Computed values

Task: estimate the vdW-DF-C09 result for NaAlSiTe$_{4}$ [I-4].
Answer: electron effective mass m* 2.00 m_0

Q: What does PBEsol give for MgP2O6 [C2/m] (remark: doubtful)?
A: The directionally averaged hole effective mass (harmonic mean) is 1.900 m_0.

Task: estimate the GW (G0W0 from PBE) result for a freestanding sheet of Bi1 Ge1 Sb1 Te4.
Answer: calculated E$_{g}$^dir 0.905 eV

Task: estimate the rev-vdW-DF2 result for SnGeSTe [Pm] (+1.5% uniaxial strain along [010]).
Answer: atomic volume 26.6 Å³/atom

Task: estimate the SCAN result for CaAl$_{2}$As$_{2}$ [R-3m].
Answer: directionally averaged hole effective mass (harmonic mean) 0.196 m_0

Q: What does vdW-DF-cx give for Ti$_{4}$IrAu [P4/mmm] (remark: doubtful: the average over energy may be far from the value at the Fermi level itself, and can even change the other way)?
A: The density of states within about 0.2 eV of the Fermi energy is 0.513 states/eV per atom.

Q: What does PET-OMat-S (machine-learned potential) give for MnCo$_{4}$Ga$_{3}$ [Pmmm]?
A: The G$_{VRH}$ is 71.57 GPa, the E$_{VRH}$ is 188.1 GPa, the Voigt-Reuss-Hill Poisson ratio ν$_{VRH}$ is 0.315, the polycrystalline longitudinal elastic wave velocity v$_{l}$ is 5.508 km/s, the polycrystalline shear wave velocity is 2.866 km/s and the Debye temperature from elastic wave velocities is 418.1 K.

Q: What does LDA give for Mo$_{3}$Co$_{4}$Ni$_{5}$ [P4/mmm]?
A: The density of states within about 0.4 eV of the Fermi energy is 1.288 states/eV per atom.

Task: estimate the r2SCAN result for Nb$_{3}$Ru$_{4}$In [R-3m] (biaxially strained by +0.75% in the (0001) plane).
Answer: strain perpendicular to the (0001) plane -0.683 %

Task: estimate the HSE06+BSE result for Sc3SbIn2F14 [Imm2] (at 15 GPa).
Answer: binding energy of the lowest Q = 0 exciton 0.954 eV, E$_{X}$ (lowest bright state) 3.765 eV and refractive index n at 589 nm with electron-hole interaction 1.980

Q: What does HSEsol give for TiRuCoAl [Pmmm]?
A: The lowest Γ-point phonon frequency excluding acoustic modes (imaginary reported as negative) is 225.2 cm-1.

Task: estimate the mBEEF result for MgCuZn2Se4 [I-42m] (remark: doubtful: it includes the strain energy of another functional's geometry).
Answer: heat of formation -0.68 eV atom⁻¹

Q: What does PBEsol give for LuPd3B [Pm-3m]?
A: The density of states within about 0.2 eV of the Fermi energy is 0.584 states/eV per atom.

Q: What does PBEsol give for FeCoNi$_{5}$ [Imm2] (in the FeNi$_{5}$Pt lattice)?
A: The magnetic moment per atom is 1.07 μ_B/atom.

Q: What does MACE-MPA-0 (machine-learned potential) give for UNi4Al [F-43m] (+3% biaxial strain in the (001) plane, other dimensions held) (remark: without LO-TO splitting)?
A: The top zone-centre optical mode is 297 cm-1.

Task: estimate the GAM result for Hf4InBi [Cmmm].
Answer: atomic volume 22.7 Å³/atom